PuGeF$_7$ in P2$_1$ by DFT-r2SCAN → conduction-band density-of-states effective mass 27 m_e, effective density of states at the conduction band edge at 300 K 3.5e+21 per cm³, spacing of the two lowest conduction bands in the spin channel of the CBM 0.00 eV, exchange splitting between the conduction band minima of the two spin channels 1.56 eV, m$_h$* (DOS) 30 m_e, effective density of states for holes at T = 300 K 4e+21 per cm³
SrEr2Se4 in Pnma by r2SCAN+rVV10 → conduction-band density-of-states effective mass 0.55 m_e, effective density of states at the conduction band edge at 300 K 1e+19 per cm³, splitting between the lowest and second-lowest conduction bands 0.27 eV, effective mass of a hole (m*$_h$) 0.70 m_e, m$_h$* (DOS) 1.1 m_e, effective density of states for holes at T = 300 K 3e+19 per cm³